Computed values

Within r2SCAN meta-GGA, Sr3Ga2As4 (space group C2/m) (+1% uniaxial strain along [010]) is found to have a lattice constant a of 14.23 Å, a lattice constant b of 4.291 Å, a lattice constant c of 10.29 Å, a density of 4.677 g/cm³, a mean distance to the nearest neighbour of 2.651 Å and a shortest distance from As to its first shell of neighbours of 2.406 Å. Experimentally, unstrained Sr3Ga2As4 (C2/c) has a density of 4.847 g/cm³ (single crystal, 200 K, calculated from X-ray cell).